DFT results

GeZnS2 (P4mm), at 6 GPa by rev-vdW-DF2 → calculated band gap 0.00 eV
Cu3AsS3 (R3c) by PBE0 → calculated band gap 2.57 eV [lab value: Cu3AsS3 (I-43m): band gap 1.0 eV (approximate)]
aluminum antimonide (Pmmn, orthorhombic), (100) plane strained biaxially by +1.6% by PBEsol → calculated band gap 0.00 eV [lab value: unstrained AlSb (zincblende, F-43m): band gap 1.58 eV (300 K)]
Ga2InBP4 (Pm) by optB88-vdW → calculated band gap 0.38 eV